## amorphous InZnO_x (In/Zn = 1/3), O atom (bonded to 2 In and 2 Zn at 1.96 to 2.26 Å), defect-free, quenched sample 5
HSE06 on r2SCAN geometries results
remark: such values missed their lab check; a learned potential made the glass; the sign means little, as η is near 1
electric quadrupole coupling constant C_Q of the O-17 nucleus: -2.79 MHz